Computed values

* Pt5S8Se2 (P-3m1), As substitutional on Se, substitution level 1/6: r²SCAN+D3(BJ) substitution energy 0.6 eV
* strontium sulfite (P21/m), (010) facet, 10.5 Å thick film: HSE06@PBE E_vac − E_VBM 6.7 eV